| compound | symmetry | method | result |
|---|---|---|---|
| rhombohedral Co3PdSb12 | R-3 | r2SCAN | 5p orbital population per Sb atom (occupied states) 3.3; barycentre of the filled part of the Sb 5p band referenced to the Fermi energy -3.62 eV |
| orthorhombic (NH4)2VOF4 | Pna2_1 | r2SCAN+U+rVV10 | modulus of the oxygen nuclear quadrupole coupling e²Qq/h 0.692 MHz; highest nuclear quadrupole resonance frequency of oxygen 0.201 MHz |
| W3Te2Se4 | P-6m2 | r2SCAN+rVV10 | electron mass m* in the basal (ab) plane 0.32 m_e |
| Ni2RhB | Cmcm | r2SCAN | reflectivity at 450 nm 56 %; reflectivity at 550 nm 63 %; reflectivity at 633 nm 67 %; reflectivity at 650 nm 67 % |